| Formula | Symmetry | Case | Functional | Remark | Result |
|---|---|---|---|---|---|
| HfAl | Cmcm | interstitial C next to a vacancy of Hf | PBEsol + defect scattering theory | not checked against measurements; only metastable, as the same atoms are lower as a pair | residual resistivity in the dilute limit (averaged over directions) 50.2 μΩ cm per at.% |
| ZrAl₃ | Pm3̄m, No. 221 | O–vacancy complex (Oᵢ–V_Zr) | RPBE + defect scattering theory | not checked against measurements | residual resistivity in the dilute limit 17.8 μΩ cm per at.% |